Computed values

hydroxylated (-111) surface of monoclinic ZrO2 with 4.5 bridging OH groups per nm², surface Zr atom (bonded to 6 O, and to O of the adsorbate; 1.3 Å below the adsorbate-free surface's top heavy atom) beside the adsorbed product of the step O-Hf(NMe2)3* + H2O → O-Hf(NMe2)2(OH)* + HNMe2 (earlier: Hf(NMe2)4 binds at O-H and loses NMe2 as HNMe2), coverage 0.75 per nm² by r2SCAN ΔSCF on r2SCAN+rVV10 geometries (remark: its lab check passed, but had no case like this; the product may have lower forms; less sure, as electrons probably drifted into a level that the hole pulls down; less sure for a transition metal in a compound) -> ΔEB(Zr 3d5/2) relative to the substrate line 0.30 eV, relaxation contribution to the Zr 3d5/2 chemical shift with respect to the substrate peak 0.11 eV
fluorinated bixbyite Y2O3(111), with 3.1 F per nm², top Y atom (originally bonded to 3 O and 3 F) carrying 3 H (the surface has 3 F fewer), 1.94 nm² cell by r2SCAN+rVV10 -> QTAIM charge of the Y atom 2.13 e, sum of the Bader charges of the ligands -2.22 e, distance the Y atom is displaced outwards -0.03 Å, shortest surface bond of the Y atom 2.18 Å, number of unbroken bonds between the Y atom and the surface 3
Ru(CH3C(CH)C(CH2)CH3)(CO)3 adsorbed on Al/Ru-terminated RuAl(110) by r2SCAN+rVV10//rev-vdW-DF2 (remark: the same calculation in rev-vdW-DF2 missed its lab check; the slab's lower magnetic state isn't used) -> ΔE_form (ref. Ru(s), CH4(g), H2O(g), H2(g)) 8.73 eV
Ga vacancy near the interface of SiO2 on the polar faces of GaN, 3.3 Å into the GaN from interface 1, the Ga face, (0001), of GaN against SiO2, at a site bonded to 4 N by hybrid DFT (HSE06) (remark: one site in one model; a metastable level; a broken-symmetry spin state; this method missed its lab check) -> thermodynamic charge transition level ε(+1/0) referenced to the GaN valence band maximum 0.52 eV, (+1/0) charge transition level below the CBM of GaN 2.69 eV, ε(+1/0) − E_VBM, a-SiO2 1.55 eV, thermodynamic transition level (+1/0), energy below the conduction band minimum of amorphous SiO2 5.92 eV
bare Pt(111), Si atom (in H3NSi3; bonded to H and N, and to 3 Pt of the surface; one of 3 alike) of reacted trisilylamine (split into H3NSi3 (on Pt) and 6 × H (on Pt)), coverage 0.94 per nm² by RPBE ΔSCF on r2SCAN+rVV10 geometries (remark: not checked against measurements; other products may be lower) -> ΔBE(Si 2p3/2) vs. Si bonded to 3 H and N in SiH3(NSi2H6)(g) (adsorbate-free surface work function added) -1.39 eV
reaction of GeH3-H with aqueous H3O⁺ that breaks the Ge-H bond by acid hydrolysis, 3 further explicit waters, etchant at 1 mol/L, direct path with no adduct by r2SCAN-D4/SMD//B3LYP-D4 (remark: this method missed its lab check; ωB97M-V's barriers for Ge and SiGe are far above those from measured etch rates) -> ΔG‡ at 25 °C (maximum rise in G from the reactants or any prior minimum) 131.6 kJ/mol, lg(k/s⁻¹) per bond from Eyring theory at 25 °C and c(etchant) = 1 mol/L -10.3
gaseous NiCl2(NMe3), name: dichloro(trimethylamine)nickel by binary-encounter-Bethe (BEB) theory on Hartree-Fock orbitals with an ωB97M-V threshold (remark: not checked against measurements; its ionization threshold is unsure) -> Maxwellian-averaged ionization rate coefficient at an electron temperature of 2 eV 3e-16 m³/s
the reaction CH2OH* → CH2* + OH* on Co/Si-terminated CoSi2(110) by RPBE//rev-vdW-DF2 -> activation barrier relative to the adsorbed reactant 0.44 eV
Mg-substituted polar orthorhombic Hf0.5Zr0.5O2 with Mg on 3.12% of cation sites and 1.56% of the O sites vacant to compensate it, (001) film at +3% biaxial strain, one quasi-random Zr16Hf15MgO63 cell, uniform polarization reversal with the polar and spacer layers swapping roles by r2SCAN+rVV10 (remark: not checked against measurements; the path passes a structure below both polar states) -> ferroelectric switching barrier 7.5 meV per formula unit
InP (space group F-43m) doped with 3.1×10²⁰ cm⁻³ Y occupying 1.56% of the In sublattice, periodic array of neutral dopants, at the undoped r2SCAN+rVV10 lattice, no spin-orbit coupling by DFT (r2SCAN) (remark: not checked against measurements) -> ΔE_VBM (doped minus undoped, host cores aligned) -0.028 eV, unfolded spectral weight of the valence band maximum 98 %, fraction of the valence band edge state on yttrium 0.9 %, EC(doped) − EC(undoped) with the host cores aligned 0.028 eV, spectral weight retained by the conduction band edge 97 %, Y contribution to the conduction band minimum 0.1 %
I-doped 2H-MoTe2 (P63/mmc) with 2.08% of Te sites substituted (5.4×10²⁰ cm⁻³), bulk layered crystal, periodic array of neutral dopants, at the undoped r2SCAN+rVV10 lattice, no spin-orbit coupling by LAK on r2SCAN+rVV10 geometries (remark: not checked against measurements) -> ΔE_VBM (doped minus undoped, host cores aligned) -0.021 eV, unfolded spectral weight of the valence band maximum 99 %, fraction of the valence band edge state on iodine 0.1 %, minority-spin VBM minus majority-spin VBM 0.039 eV, EC(doped) − EC(undoped) with the host cores aligned -0.044 eV, spectral weight retained by the conduction band edge 87 %
bilayer with ZrS2 below and PtSSe above, AbC AcB stacking, PtSSe layered Se-Pt-S from the bottom, sites lettered from the bottom, anions in capitals, strained to a common lattice by rev-vdW-DF2 (remark: not checked against measurements) -> electrostatic potential difference (vacuum above minus vacuum below) -660.3 mV, rigid-layer shear mode frequency 17.4 cm-1, rigid-layer compressional mode frequency 35.5 cm-1
Al2O3/SiO2 on Si(001), O atom (bonded to 2 Si at 1.63 to 1.66 Å with an angle of 133°; 3.6 Å from the defect's centre; 0.8 Å into the amorphous SiO2 from the Si/SiO2 interface at the channel's upper face) at a Si dangling bond (backed by three Si) (charge 0; spin moment 1 μB; 0.5 Å into the Si from the Si/SiO2 interface at the channel's upper face) in a stack by r2SCAN ΔSCF on HSE06 geometries (remark: atoms' shifts narrowly missed their lab check; one small model of the interface; the mean of any spin-split line) -> O 1s core-level shift relative to the mean binding energy inside the defect-free amorphous SiO2 on the channel's upper face -1.09 eV
Tb-substituted polar orthorhombic ZrO2 with Tb on 18.8% of cation sites and 4.69% of the O sites vacant to compensate it, stress-free, one quasi-random Zr26Tb6O61 cell by hybrid DFT (HSE06) (remark: the polar phase is strongly distorted; a more distorted form of the stress-free polar phase is lower) -> εr^S (static, mean) 27.3, long-axis (a) static dielectric constant, strain-clamped 23.1, ε22(0), electronic plus ionic, at fixed strain 26.3, ε33^S (static, polar axis c) 32.4
Nb on Mo's site beside P on S's site in free-standing monolayer 2H-MoS2 by r2SCAN+rVV10 (remark: not checked against measurements) -> formation energy when neutral (from bcc Nb, black P, bcc Mo and α-S) 1.72 eV
Br/Al(111) at a coverage of 4.8 atoms/nm², recoil ejection of AlBr from the surface, kick along the outward normal to the group AlBr as a whole with ligands that it shared with its neighbours, which has 7 Al-Al and 1 Br-Al bonds to the surface and whose Al lies 3.38 Å below the highest atom, 0.83 nm² cell at 0 K by DFT (r2SCAN) (remark: this method missed its lab check on differences between elements' cohesive energies) -> frozen-fragment dissociation energy for loss of neutral AlBr 2.84 eV